First-principles data

N2H4/Mo(110) adsorption system / rev-vdW-DF2 / nearest-neighbour N_ads–Mo_surf distance: 2.29 Å / internal N-H bond length of the adsorbate: 1.03 Å / internal N-N bond length of the adsorbate: 1.47 Å